Computed values

B3LYP-D4/C-PCM gives the first intermediate in the aqueous cleavage of the Zr-O bond of Zr(OSiH3)2(OH)-OSiH3 (a cluster model of a silicate of Zr) by HF (3 further explicit waters, etchant at 1 mol/L, a path on which the metal first binds the new group; at this point: with the bond whole and a new group other than water on the metal) a Zr(central)–O(leaving) bond length of 2.076 Å, a new-bond length d(Zr–F) of 2.011 Å and an angle of the new bond relative to the bond to the leaving group of 161 degrees. r2SCAN predicts that W substituting for Al at the coincidence interface of Al3Sc(111) with N-terminated WC-type TaN(0001) (most stable site, one solute atom per 0.87 nm², matched at 1:4 surface cells, rotated by 0°, TaN strained by -1.6% and -1.6%) (remark: an idealized interface, with no sites tried inside the TaN; a lower, rearranged form isn't counted) has a shortest W–Al interatomic distance involving the solute of 2.77 Å, a shortest W–Sc interatomic distance involving the solute of 2.82 Å, a Bader partial charge of the W impurity atom of -2.15 e and a Voronoi volume of the W solute of 16.1 Å3. optB88-vdW//rev-vdW-DF2 gives an adlayer of Al(CH3) on Al-terminated D023-ZrAl3(110) (1.47 nm² cell) (remark: not checked against measurements) an average formation energy per adsorbed species at 0.7 per square nanometre, referred to solid aluminum and the gases CH4 and H2 of 0.10 eV, an average formation energy per adsorbed species at 4.1 per square nanometre, referred to solid aluminum and the gases CH4 and H2 of 0.01 eV, an average formation energy per adsorbed species at 5.4 per square nanometre, referred to solid aluminum and the gases CH4 and H2 of 0.01 eV, an average formation energy per adsorbed species at 8.2 per square nanometre, referred to solid aluminum and the gases CH4 and H2 of 0.11 eV, an average formation energy per adsorbed species at 9.5 per square nanometre, referred to solid aluminum and the gases CH4 and H2 of 0.25 eV and an average formation energy per adsorbed species at 10.2 per square nanometre, referred to solid aluminum and the gases CH4 and H2 of 0.33 eV. rev-vdW-DF2 gives SiH3SiH2 adsorbed on the silicon-terminated (112) face of tetragonal MoSi2 already covered with 5.6 iodine atoms per square nanometer (slab cell with a surface area of 1.24 nm²) (remark: the surface itself rearranges; the layer rearranges into a higher form than its reference, and a lower one may exist; the search may have missed a lower arrangement of the layer) a shortest Si-Si bond length at the adsorbate/surface interface of 2.39 Å, a largest Si-H bond length inside the adsorbate of 1.50 Å and an internal Si-Si bond length of the adsorbate of 2.35 Å. harmonic transition-state theory on RPBE//rev-vdW-DF2 predicts that the reaction Ti(N(CH3)2)2Cl2* → Ti(N(CH3)2)Cl2* + N(CH3)2* on Si-terminated C54-TiSi2(111) precovered with 8.8 Si per nm² (slab cell with a surface area of 1.36 nm²) (remark: DFT didn't follow the whole path; may be too fast, as any rise to the separated fragments isn't counted; the reactant is unbound in this method, so this means little) has a log10(k1/s⁻¹), forward step, T = 200 °C of 8.2, a log10(k1/s⁻¹), forward step, T = 300 °C of 8.9 and a log10(k1/s⁻¹), forward step, T = 400 °C of 9.3. PBEsol ΔSCF on r2SCAN+rVV10 geometries gives a C atom (in C6H14O2Ti; bonded to H, O and 2 C; C-O 1.42 Å, C-C 1.52 Å) of the adsorbed product of the step O-H* + O-Ti(OiPr)3* → (O)2Ti(OiPr)2* + iPrOH (earlier: Ti(OiPr)4 binds at O-H and loses OiPr as iPrOH) on hydroxylated m-HfO2(-111) slab with 2.3 singly coordinated and 2.3 bridge-bonded OH groups per nm² of surface (0.76 nm⁻² coverage) (remark: its lab check passed, but had no case like this; the product may have lower forms) a binding energy Eb of the carbon 1s level with respect to the vacuum level of the surface without adsorbates (calibrated to one measured line) of 291.65 eV. HSE06-D3//r2SCAN+rVV10 gives RuCp2 adsorbed on AlN(0001), with three F for every four top Al atoms (1.00 intact molecules per nm²) (remark: not checked against measurements; the slab has an unscreened polarization field; a bond of the surface opens) an adsorption energy E_ads (negative = exothermic) of -2.09 eV. r2SCAN predicts that Cu diffusion along the coincidence interface of Ru(0001) with N-terminated WC-type TaN(0001) (16:13 supercell match, relative rotation 13.9°, with the strain (2.2% and 2.2%) applied to TaN) (remark: this method missed its lab check; an idealized interface; not relaxed in its magnetic state) has a Cu_Ru–V_Ru pair migration barrier along [2-1-10] of 2.03 eV and a Cu_Ru–V_Ru pair migration barrier along [01-10] of 2.03 eV. HSE06-D3(BJ)//r2SCAN+rVV10 predicts that the etch step (*P)2(*PF)GaF → the surface without it + GaF(g) (GaF leaving; once the site has reacted with 1 F2) on (110)-oriented GaP with a clean surface (1.25 nm² slab cell) (remark: not checked against measurements; it's only for a move to another site) has a ΔEr for forming the adsorbed products, before they desorb of 2.01 eV. r2SCAN on HSE06 geometries predicts that B on Ga's site next to P on N's site in wurtzite GaN (P63mc) (charge +1, spin 1/2, about Cs symmetry, nucleus: Ga with 3 N at 1.92 to 1.93 Å and 1 P at 2.25 Å, 2.25 Å from the atom with the most spin, mean of 2 alike) (remark: this charge is never the stable one) has a ⁶⁹Ga nuclear quadrupole coupling eQV_zz/h of 7.36 MHz and a spin density integrated over the atom's Voronoi cell of 0.008 electrons. HSE06-D3(BJ)//r2SCAN+rVV10 predicts that the reaction O-GaMe2* + OH → O-GaMe(OH)* + Me (ligand's substitution by a radical; following O-H* + GaMe3 → O-GaMe2* + CH4; the grafted Ga is bonded to one O and one OH of the surface) on hydroxylated β-Ga2O3(010) with a terminal-OH coverage of 5.8 per nm² and a bridging-OH coverage of 5.8 per nm² (in-plane supercell area 1.37 nm²) (remark: not checked against measurements) has a reaction energy after desorption of the gaseous product, relative to the separated reactants of -1.44 eV, a best-site reaction energy including product desorption, from separated reactants to separated products (best of the sites found) of -2.06 eV, a reaction energy from separated reactants to adsorbed products, before desorption of -1.58 eV and an energy required to desorb the gaseous product of 0.14 eV. r2SCAN+rVV10 with PBEsol's Born charges and ε∞ gives rutile TiO2 with 1 In for Ti and 1 interstitial Li in 16 formula units (lowest arrangement found, stress-free, space group P1, the ideal rutile cell's axes a ≤ b, single domain at 0 K and fixed strain) (remark: this method missed its lab check; the rutile cell can't hold a distortion that may lower it; undoped rutile TiO2 comes out much too soft) a mean static dielectric constant ε0 of 150, a zero-frequency relative permittivity along a of 132, a static dielectric constant along b of 143 and a total (ionic + electronic) dielectric constant in the c direction of 176. DD-r2SCAN gives the Cd(Ge) defect in rutile germanium(IV) oxide (P42/mnm) (lowest-energy configuration for each charge state) (remark: the supercell may bias an open shell's anisotropy; not checked against measurements) a strain derivative of the defect formation energy, dE_f/dε, for biaxial tension in the (001) plane, q = -1, EF at the VBM of -295 meV/% and a formation energy change per unit tensile strain under [100] uniaxial stress, q = -1, EF at the valence band maximum of -77 meV/%. RPBE on r2SCAN geometries gives interstitial iron (Fe(i)) diffusion in tetragonal ditungsten nitride (I41/amd) (remark: not checked against measurements; the host's order may not be its lowest; a lower, disordered structure isn't counted) an activation energy for migration in three dimensions of 1.47 eV and a transition-state solution energy of Fe, highest saddle, vs. elemental bulk Fe of 5.29 eV. B2GP-PLYP-D3(BJ)//ωB97X-D3(BJ) predicts that gaseous CrO2H(NMe2) (name: (dimethylamido)hydridodioxochromium) (remark: not checked against measurements) has an IE_v of 10.07 eV. HSE06 gives near-interface O interstitial in Si2N2O/Si(001) (d = 1.8 Å into Si from interface 2, 2-fold Si coordination for q = 0, 2-fold for q = -2) (remark: one site in one model; one charge is only metastable; this method missed its lab check; includes rebonding) a mass-weighted structural difference between the equilibrium geometries in charge states 0 and -2 of 11.7 amu^½ Å. r2SCAN+rVV10 gives a single titanium adatom on aluminum (111) subjected to 3% in-plane biaxial compression (remark: this method missed its lab check on metal adatoms; functionals disagree on its spin) an energy of adsorption from the free atom (negative for stable adsorption) of -2.779 eV. LDA on r2SCAN+rVV10 geometries predicts that a ferroelectric o-phase (Pca21) HfO2 (111) layer between two grounded Ru (0001) contacts (6 cation planes thick, hcp Ru strained to fit the film, abrupt single-domain model, polarization counted from cubic fluorite, with 1 O added for each outermost cation at its top interface) (remark: not checked against measurements) has a difference in average electron barrier height of the two interfaces (polarization up minus down) of -0.04 eV and a net energy change on reversing the polarization from down to up of -0.49 J/m². DD-PBE0 on HSE06 geometries predicts that the Be(Al) defect in sapphire (aluminum(III) oxide) (charge +2, spin 3/2, about C3 symmetry, nucleus: Al with 6 O at 1.85 to 1.97 Å, 3.41 Å from the atom with the most spin, mean of 3 alike) (remark: the isotropic part lacks core polarization) has a ²⁷Al isotropic hyperfine coupling constant of -1.47 MHz and a ²⁷Al anisotropic hyperfine constant b (A∥ = a + 2b) of 0.20 MHz. r2SCAN ΔSCF on r2SCAN+rVV10 geometries gives a Sn atom (in C5H15N2O3Sn; bonded to O and 2 N, and to O of the surface) of the adsorbed product of the step O-SnMe(NMe2)2* + O3 → O-Sn(NMe2)2(OOOMe)* (earlier: SnMe(NMe2)3 binds at O-H and loses NMe2 as HNMe2) on (101) face of alpha-cristobalite SiO2 carrying 4.9 hydroxyls per square nanometre as single silanols (0.61 nm⁻² coverage) (remark: not checked against measurements; the product may have lower forms) a core-level Sn 3d5/2 binding-energy shift (relative to Sn bonded to 3 N and C in gaseous SnMe(NMe2)3) of 1.55 eV, an initial-state part of the Sn 3d5/2 shift (relative to Sn bonded to 3 N and C in gaseous SnMe(NMe2)3) of 2.03 eV and a final-state (screening) part of the Sn 3d5/2 shift (relative to Sn bonded to 3 N and C in gaseous SnMe(NMe2)3) of -0.48 eV. r2SCAN+rVV10 gives P42/nmc Hf0.5Zr0.5O2 containing 6.25 cation% Si and non-compensating O vacancies on 1.56% of the O sublattice (σ = 0, single SQS configuration, Hf15Zr15Si2O63) (remark: this method missed its lab check; the tetragonal cell is distorted, and is tetragonal only on average) a ΔE relative to the polar Pca2_1 phase of -17.4 meV per formula unit. transition-state theory on rev-vdW-DF2//r2SCAN+rVV10 gives the etch step (*Si)2SiI2 + HI(g) → (*Si)SiI3 + *SiH (HI breaking the Si-Si back bond; once the site has reacted with 1 HI) on Si(100)(2×1) with two H atoms per dimer (one on each Si) (A_cell = 1.18 nm²) (remark: r2SCAN+rVV10 missed its lab check on barriers) a log10 of the forward rate per vacant site (s⁻¹) from the gas at a reactant partial pressure of 1 Torr and 25 °C of -12.7, a log10 of the forward rate per vacant site (s⁻¹) from the gas at a reactant partial pressure of 1 Torr and 250 °C of -6.0, a log10 of the forward rate per vacant site (s⁻¹) from the gas at a reactant partial pressure of 1 Torr and 600 °C of -2.3, a log10 of the rate constant in s⁻¹ for passage from the adsorbed state through the TS at 25 °C of -6.7 and a log10 of the rate constant in s⁻¹ for passage from the adsorbed state through the TS at 250 °C of 1.4. r2SCAN gives C on As's site next to C on As's site in cubic BAs (F-43m) (charge 0, Cs symmetry, local vibrational mode: the 4th highest of 12 found about its light atoms) (remark: the structure may be metastable in r2SCAN; further local modes may be missing; may lie within the host's longitudinal optical band) an E_kin(atom)/E_kin(mode) for the defect C closer to its nearest B of 0.55, a mode KE fraction on one B at 1.73 Å from defect C (higher of 2 values) of 0.12, a mode KE fraction on one B at 1.73 Å from defect C (lower of 2 values) of 0.11, a kinetic energy fraction of the mode localized on a B neighbor at 1.59 Å from the defect C of 0.10, a kinetic energy fraction of the mode localized on a B neighbor at 1.81 Å from the defect C of 0.04 and an angle between the vibrational displacement and a ⟨110⟩ axis for the defect C whose nearest B is closer of 0 degrees. r2SCAN+rVV10 predicts that a bilayer of GaSe-type GaInSe2 (Se-In-Ga-Se from the bottom) on ZrSe2 in AbC AccA stacking (stacking notation starts at the bottom, capitals mark anions, common in-plane lattice imposed on the layers) (remark: not checked against measurements) has an interlayer gap Δz between the interfacial atomic planes of 3.142 Å, an electrostatic potential jump from the vacuum below to the vacuum above of 325.1 mV, an in-plane rigid-layer mode frequency of 14.0 cm^-1, a layer-breathing mode (LBM) frequency for rigid layers of 28.0 cm^-1 and an interlayer electron transfer (bottom to top) of -0.77 ×10¹² cm⁻². r2SCAN+rVV10//rev-vdW-DF2 gives the Al3Ta(110) surface reaction N(CH3)2* → CH3NCH2* + H* (Al-terminated slab, 17.2 at./nm² of preadsorbed Al) (slab cell with a surface area of 1.4 nm²) (remark: not checked against measurements; the surface itself rearranges) a surface reaction energy ΔE, each adsorbate in its own cell of 0.90 eV. HSE06 predicts that the O(N) defect in h-boron nitride (spin-polarized, total moment 0 μB at charge state +1 and 1 μB at charge state 0) has a generalised configuration coordinate offset ΔQ between the +1 and 0 charge states of 1.98 amu^½ Å and a ΔR_max between charge states +1 and 0 of 0.37 Å. RPBE predicts that B at the Σ5 (310)[001] symmetric tilt grain boundary in bcc W (1.26 solute atoms per nm²) (remark: the same calculation in r2SCAN missed its lab check) has a min. E_seg, E(most stable segregation site) − E(most stable site in bulk W) of -3.93 eV. r2SCAN with semicore states predicts that an O atom (bonded to 2 In, 1 Ga and 1 Zn at 1.88 to 2.44 Å) in a-In–Ga–Zn–O with cation ratio In:Ga:Zn = 3:2:1 (melt-quench model no. 5, without defects) (remark: such values missed their lab check; a learned potential made the glass) has a ¹⁷O C_Q of -3.46 MHz. LAK on r2SCAN geometries gives a Zn atom (bonded to 5 O; 3.18 Å from the defect) at an O vacancy holding one H (charge -1; as H on metal; the missing O was bonded to 1 In and 3 Zn; nearest metals Zn at 1.9 Å, Zn at 2.0 Å, Zn at 2.1 Å, In at 2.2 Å and Zn at 3.1 Å) in amorphous In-Zn-O with In:Zn = 1:3 (remark: such values missed their lab check; a learned potential made the glass; it may ionize in a larger cell; metals trap two of the electrons, and in HSE06 such forms are almost never as stable as charge +1) a ⁶⁷Zn C_Q of 21.0 MHz. r2SCAN gives Al(Ga)–Vac(Ga) in monoclinic indium gallium zinc oxide (P2/m) (Ga and Zn ordered in rows, charge -3, C1 symmetry, local vibrational mode: the 2nd highest of 2 found about its light atoms, mostly of atoms other than the defect's Al) (remark: may lie within the host's longitudinal optical band) a normalized kinetic energy distribution (KED) weight in the mode for a neighboring O atom 1.83 Å away from the defect's Al of 0.02. PBEsol gives the band of the N-H stretch of NH bonded to two Si (2 modes per cell) at the reacting site after the step N-H* + HfCl4 → N-HfCl3* + HCl on β-Si3N4(10-10) surface terminated with 4.5 NH2 and 4.5 NH per nm² (1.3 nm² per periodic cell) (remark: such values missed their lab check in r2SCAN+rVV10; the product may have lower forms) an ω_harm (intensity-weighted mean) of 3439 cm^-1. PBE0-D3(BJ) on r2SCAN+rVV10 geometries gives the reaction B-N + CH3OH → B-OCH3 + H-N of one molecule with one B-N bond in amorphous SiBCN (hydrogen content 8 at.%, cell composition Si28B24N54C8H10) (minimum over the sampled bonds of this type) (remark: the same calculation in r2SCAN+rVV10 missed its lab check on reaction energies; the glass is a bond-switching model; this glass's gap and easiest reactions may be those of defects; the attacked bond doesn't fully break) a net reaction energy E_rxn (reference: molecule in vacuum and empty glass matrix, negative values favorable) of -2.61 eV.